DFT results

tetragonal TiAl (110) on a rhombohedral InSe (0001) substrate; r2SCAN+rVV10 with HSE06 band edges (remark: this method failed a lab check: a barrier's change between two metals on one substrate); electron injection barrier: 0.449 eV; hole injection barrier: 0.675 eV